DFT results

the gas-phase dissociation NbFCl → NbCl + F by CCSD(T)//ωB97X-D3(BJ) (remark: not checked against measurements) => bond cleavage energy at 0 K 6.57 eV
gas-phase Mo(CO)₂(NH₃) fragmentation yielding Mo(CO)(NH₃) and CO by PBE0-D3(BJ)//ωB97X-D3(BJ) (remark: not checked against measurements; a ground state's spin is unsure) => bond cleavage energy at 0 K 1.94 eV
gas-phase dissociation PCl2(OtBu) → PCl(OtBu) + Cl by ωB97M-V//ωB97X-D3(BJ) (remark: not checked against measurements) => bond cleavage energy at 0 K 3.53 eV
gas-phase Ni(PF₃)₄ fragmentation yielding Ni(PF₃)₃ and PF₃ by ωB97M-V//ωB97X-D3(BJ) (remark: not checked against measurements) => bond cleavage energy at 0 K 1.45 eV